The $\mathrm{Cr_{i}}$ defect in ordered In$_{0.5}$Al$_{0.5}$P in P$\bar{4}$m2 was studied in r²SCAN, where its shortest Cr–P bond length, q = +2 equals 2.38 Å.

Within r²SCAN, the $\mathrm{Cr_{i}}$ defect in ordered In$_{0.25}$Al$_{0.75}$P in P$\bar{4}$3m (atomically ordered alloy) is found to have a shortest Cr–P bond length, q = +2 of 2.36 Å.